We ran DFT-HSE06 on ordered Ta₁.₅Nb₀.₅O₅ (space group Amm2) and found that its calculated band gap Eg is 4.1 eV.
We ran PET-OMat-S (machine-learned potential) on the (112̄0) facet of hafnium niobium tungsten carbide HfNbW₂C₃ (space group R3m) (6.3 Å film) and found that its E_surf is 2.7 J/m².
We ran DFT-r2SCAN on a (112̄0)-oriented GeSi₄C surface (space group P3m1) (5.5 Å film) and found that its density of states within about 0.2 eV of the Fermi energy is 0.283 states/eV per atom.
We ran DFT-PBEsol on a (100)-oriented ordered Sc₀.₆Al₀.₄N surface (space group C2/m) (13.2 Å film) and found that its average nearest-neighbor distance ⟨dNN⟩ is 2.029 Å, its film thickness t from the outermost nuclear positions is 12.04 Å and its separation of the closest pair of atoms is 1.856 Å.
When the (100) facet of hafnium oxide HfO₂ (space group P4₂/nmc) (14.2 Å film) is calculated with HSE06@PBE, the conduction band minimum below the vacuum level is 1.3 eV. Experiment gives HfO2 (phase not stated) an electron affinity of 2.7 eV.
We ran DFT-PBEsol on a neutral In vacancy in Cu2InAlO4 (space group P-3m1) (32-atom cell) and found that its average nearest-neighbor outward relaxation at the defect site is 0.087 Å and its largest host-atom relaxation distance is 0.203 Å.
We ran rigid-ion Morse (force field) on a (001)-oriented TiO₂-II surface (space group Pbcn) (4.9 Å film) and found that its E_surf is 1.6 J/m². When TiO2 (rutile, P42/mnm) is measured, the mean surface energy is 2.2 J/m² (surface enthalpy).
We ran rev-vdW-DF2 on a sheet of Ge2Bi3SbTe8 (space group Pm) (1 layer) and found that its calculated band gap Eg is 1.0 eV.
We ran rSCAN on HfZr2TiN4 (space group P2/m) (under +1.2% of biaxial strain in the (001) plane ({0001} on the underlying hexagonal axes)) and found that its density of states within about 0.4 eV of the Fermi energy is 0.364 states/eV per atom.
When the rhenium silver chloride ReAg₂Cl₆ (space group R3̄) is calculated with DFT-PBEsol, the max. atomic spin moment ms is 2.413 μB.
We ran WC on a (001)-oriented K2NiF4-type Ba₂PbO₄ surface (19.9 Å film) (remark: doubtful: it includes the strain energy of another functional's geometry) and found that its E_surf is 0.6 J/m².
We ran DFT-PBE on a (0001)-oriented alpha-Ga₂O₃ surface (space group R3̄c) (6.8 Å film) and found that its ionization potential is 7.1 eV.
When the (11-20) surface of W2CSi (space group P-6m2) (7.4 Å film) is calculated with PET-MAD-S 1.6 (machine-learned potential), the E_surf is 3.1 J/m².
We ran vdW-DF2 on ordered Hf₀.₂₅Ti₀.₂₅Zr₀.₅O₂ (space group C222) and found that its mixing energy relative to HfZrO₄ and TiZrO₄ in the I4̄m2 structure is 3.491 meV per atom.
We ran PBE+D3(BJ) on a 2D sheet of tantalum palladium sulfide Ta₂PdS₆ (space group C2/m) (1 layer) and found that its density of states within about 0.2 eV of the Fermi energy is 0.158 states/eV per atom.
We ran DFT-PBEsol on a platinum-on-palladium substitution (Pt_Pd) (next to 3 Li, 1 Na and 8 Pd) in ordered Na₀.₅Li₀.₅Pd₃ (space group C2/m) (under +2% of biaxial strain in the (001) plane ({101} on the underlying tetragonal axes), 16.7% Pt) and found that its density of states within about 0.4 eV of the Fermi energy is 0.978 states/eV per atom.